Computed values

When a (1 1 0) slab of TiVGe4 (F222) (4.2 Å thick film) is calculated with r2SCAN (remark: doubtful: it includes the strain energy of another functional's geometry), the γ_surf is 1.00 J/m². When a (0 0 1) slab of LaTiGe2 (Cmcm) (4.1 Å thick film) is calculated with r2SCAN (remark: doubtful: it includes the strain energy of another functional's geometry), the γ_surf is 1.33 J/m².